Simulation summary

DFT (LDA) gives BaSrAl4S4Se4 (C222) a heat of formation of -1.43 eV atom⁻¹.
rVV10 predicts that In2PbGeTe2 (Cm) has a heat of formation of -0.10 eV atom⁻¹.
DFT (LDA) gives Cu2NiSiS4 (I-42m) (remark: not the ground state; doubtful: it includes the strain energy of another functional's geometry) a heat of formation of -0.51 eV atom⁻¹.
DFT-r2SCAN gives CaZnOTe (P6_3mc) a heat of formation of -1.78 eV atom⁻¹.
DFT-PBEsol predicts that AlGa4N4P (Cm) has a heat of formation of -0.58 eV atom⁻¹.
DFT-r2SCAN gives ordered Sr0.5Ca0.5F2 (R-3m) a heat of formation of -4.25 eV atom⁻¹.
DFT (LDA) predicts that HfV3C4 (Pm-3m) has a heat of formation of -0.48 eV atom⁻¹.
PET-OMAD-S (machine-learned potential) predicts that CdP2 (Pna2_1) has a heat of formation of -0.12 eV atom⁻¹.